Calculations on Sc5Co4Fe (P4/mmm) with PET-OMat-S (machine-learned potential) yield a lowest optical phonon at the zone centre (negative if imaginary) of 59.15 cm⁻¹. With PBEsol, we obtain for ZrFe5 (F-43m) (at p = 5 GPa) a lowest optical phonon at the zone centre (negative if imaginary) of 170.3 cm⁻¹.